At the LAK with a full core hole on r2SCAN geometries level, an O atom (of a hydroxyl; neighbours Zn at 2.01 Å (which has 4 O), In at 2.17 Å (5 O), In at 2.30 Å (6 O); H at 1.002 Å; 1.0 Å from the defect) at interstitial H (charge +1; as a hydroxyl; nearest metals Zn at 2.2 Å, Ga at 2.5 Å, In at 2.7 Å, In at 2.7 Å and In at 2.7 Å) in amorphous In-Ga-Zn oxide (In:Ga:Zn = 5:1:3) (1 eV broadening, energy scale calibrated to ZnO's measured peak) (remark: not checked against measurements; a learned potential made the glass; the structure isn't a minimum in HSE06) shows a peak cross-section of the O K-edge absorption (1st of 2 peaks) of 0.92 Mb and a peak cross-section of the O K-edge absorption (2nd of 2 peaks) of 1.47 Mb. According to LAK with a full core hole on r2SCAN geometries, an O atom (of a hydroxyl; neighbours Zn at 2.13 Å (which has 5 O), In at 2.20 Å (6 O), In at 2.28 Å (5 O); H at 1.003 Å; 1.0 Å from the defect) at interstitial H (charge +1; as a hydroxyl; nearest metals Zn at 2.4 Å, In at 2.6 Å, Ga at 2.6 Å, In at 2.7 Å and In at 2.8 Å) in amorphous In-Ga-Zn-O (In:Ga:Zn = 10:1:1) (1 eV broadening applied, energy calibrant: measured ZnO peak) (remark: not checked against measurements; a learned potential made the glass) has a peak cross-section of the O K-edge absorption (1st of 2 peaks) of 0.92 Mb and a peak cross-section of the O K-edge absorption (2nd of 2 peaks) of 1.47 Mb. According to r2SCAN with half a core hole, an O atom (neighbours Ga at 1.83 Å (which has 4 O), Ga at 1.90 Å (5 O), Ga at 1.99 Å (5 O)) in non-crystalline Ga2O3 (defect-free, melt-quenched sample 2, broadened by 1 eV, energy scale aligned to the experimental peak of ZnO) (remark: not checked against measurements; a learned potential made the glass) has a peak cross-section of the O K-edge absorption (1st of 3 peaks) of 0.99 Mb, a peak cross-section of the O K-edge absorption (2nd of 3 peaks) of 1.57 Mb and a peak cross-section of the O K-edge absorption (3rd of 3 peaks) of 0.36 Mb. At the LAK with a full core hole on r2SCAN geometries level, the mean spectrum of 8 random O atoms in amorphous In-Ga-Zn-O (In:Ga:Zn = 1:1:2) (defect-free, melt-quenched sample 2, broadened by 1 eV, energy scale aligned to the experimental peak of ZnO) (remark: not checked against measurements; a learned potential made the glass) shows a peak cross-section of the O K-edge absorption (the only peak) of 0.90 Mb. At the r2SCAN with a full core hole level, an O atom (neighbours Ga at 1.91 Å (which has 4 O), Zn at 2.07 Å (4 O), Zn at 2.09 Å (4 O), Zn at 2.12 Å (4 O)) in low-density a-InGaZnO4 (ρ = 4.75 g/cm³) (defect-free, melt-quenched sample 1, broadened by 1 eV, energy scale aligned to the experimental peak of ZnO) (remark: not checked against measurements; a learned potential made the glass) shows a peak cross-section of the O K-edge absorption (1st of 3 peaks) of 1.27 Mb, a peak cross-section of the O K-edge absorption (2nd of 3 peaks) of 0.80 Mb and a peak cross-section of the O K-edge absorption (3rd of 3 peaks) of 0.76 Mb. According to r2SCAN with a full core hole, an O atom (neighbours Ga at 1.84 Å (which has 4 O), In at 2.12 Å (5 O), In at 2.15 Å (6 O)) in amorphous In-Ga-Zn-O (In:Ga:Zn = 3:1:1) (defect-free, melt-quenched sample 2, broadened by 1 eV, energy scale aligned to the experimental peak of ZnO) (remark: not checked against measurements; a learned potential made the glass) has a peak cross-section of the O K-edge absorption (1st of 4 peaks) of 1.10 Mb, a peak cross-section of the O K-edge absorption (2nd of 4 peaks) of 0.80 Mb, a peak cross-section of the O K-edge absorption (3rd of 4 peaks) of 0.58 Mb and a peak cross-section of the O K-edge absorption (4th of 4 peaks) of 0.43 Mb. According to r2SCAN with a full core hole, an O atom (neighbours In at 2.05 Å (which has 5 O), In at 2.10 Å (5 O), In at 2.11 Å (6 O)) in amorphous In-Ga-Zn-O (In:Ga:Zn = 4:2:3) (defect-free, melt-quenched sample 2, broadened by 1 eV, energy scale aligned to the experimental peak of ZnO) (remark: not checked against measurements; a learned potential made the glass) has a peak cross-section of the O K-edge absorption (1st of 2 peaks) of 1.05 Mb and a peak cross-section of the O K-edge absorption (2nd of 2 peaks) of 0.71 Mb. At the r2SCAN with a full core hole level, an O atom (neighbours Zn at 1.96 Å (which has 4 O), In at 2.03 Å (5 O), In at 2.13 Å (5 O); 2.53 Å from the defect) at an O vacancy (charge +2; the missing O was bonded to 4 In; nearest metals In at 2.1 Å, In at 2.3 Å, In at 2.6 Å, In at 2.7 Å and Zn at 3.0 Å) in amorphous In-Zn oxide (In:Zn = 1:1) (1 eV broadening, energy scale calibrated to ZnO's measured peak) (remark: not checked against measurements; a learned potential made the glass; includes a lasting rearrangement of the glass) shows a peak cross-section of the O K-edge absorption (1st of 3 peaks) of 0.63 Mb, a peak cross-section of the O K-edge absorption (2nd of 3 peaks) of 0.83 Mb and a peak cross-section of the O K-edge absorption (3rd of 3 peaks) of 0.55 Mb. According to LAK with a full core hole on r2SCAN geometries, an O atom (neighbours In at 2.11 Å (which has 5 O), In at 2.18 Å (6 O), In at 2.18 Å (6 O), In at 2.46 Å (6 O)) in amorphous In-Ga-Zn-O (In:Ga:Zn = 2:1:2) (defect-free, melt-quenched sample 2, broadened by 1 eV, energy scale aligned to the experimental peak of ZnO) (remark: not checked against measurements; a learned potential made the glass) has a peak cross-section of the O K-edge absorption (1st of 3 peaks) of 1.25 Mb, a peak cross-section of the O K-edge absorption (2nd of 3 peaks) of 0.78 Mb and a peak cross-section of the O K-edge absorption (3rd of 3 peaks) of 0.57 Mb. According to LAK with a full core hole on r2SCAN geometries, an O atom (neighbours Zn at 1.90 Å (which has 4 O), Zn at 2.03 Å (5 O), In at 2.19 Å (5 O), In at 2.29 Å (5 O)) in amorphous In-Ga-Zn-O (In:Ga:Zn = 3:1:2) (defect-free, melt-quenched sample 1, broadened by 1 eV, energy scale aligned to the experimental peak of ZnO) (remark: not checked against measurements; a learned potential made the glass) has a peak cross-section of the O K-edge absorption (1st of 2 peaks) of 1.03 Mb and a peak cross-section of the O K-edge absorption (2nd of 2 peaks) of 0.62 Mb. At the r2SCAN with a full core hole level, an O atom (neighbours Ga at 1.86 Å (which has 5 O), In at 2.07 Å (5 O), In at 2.17 Å (6 O)) in a-InGaO (In:Ga = 3:1) (defect-free, melt-quenched sample 4, broadened by 1 eV, energy scale aligned to the experimental peak of ZnO) (remark: not checked against measurements; a learned potential made the glass) shows a peak cross-section of the O K-edge absorption (1st of 4 peaks) of 0.90 Mb, a peak cross-section of the O K-edge absorption (2nd of 4 peaks) of 0.91 Mb, a peak cross-section of the O K-edge absorption (3rd of 4 peaks) of 0.70 Mb and a peak cross-section of the O K-edge absorption (4th of 4 peaks) of 0.57 Mb. According to r2SCAN with half a core hole, an O atom (of a hydroxyl; neighbours Zn at 2.09 Å (which has 4 O), In at 2.32 Å (6 O), In at 2.39 Å (5 O); H at 0.968 Å; 0.97 Å from the defect) at interstitial H (charge +1; as a hydroxyl; nearest metals Zn at 2.6 Å, In at 2.7 Å, In at 2.7 Å, In at 2.9 Å and Zn at 2.9 Å) in amorphous In-Ga-Zn-O (In:Ga:Zn = 5:1:6) (1 eV broadening applied, energy calibrant: measured ZnO peak) (remark: not checked against measurements; a learned potential made the glass) has a peak cross-section of the O K-edge absorption (1st of 3 peaks) of 1.14 Mb, a peak cross-section of the O K-edge absorption (2nd of 3 peaks) of 0.87 Mb and a peak cross-section of the O K-edge absorption (3rd of 3 peaks) of 0.87 Mb.